First-principles data

When the Tl(0001)/ML MoTe2 contact is calculated with r2SCAN+rVV10, the unrelaxed work of separation W_sep is 0.499 J m-2, the interlayer distance is 3.15 Å, the contact work function is 3.59 eV and the shift of the vacuum level caused by the 2D overlayer is 0.518 eV.